When Hf6Zr2C4N (C2/m) is calculated with r2SCAN, the mean distance from Hf to its 3 nearest neighbours is 2.267 Å and the mean distance from Zr to its 3 nearest neighbours is 2.302 Å.
When monoclinic Zr4Hf4C4N (C2/m) is calculated with r2SCAN, the mean distance from Hf to its 3 nearest neighbours is 2.266 Å and the mean distance from Zr to its 3 nearest neighbours is 2.302 Å.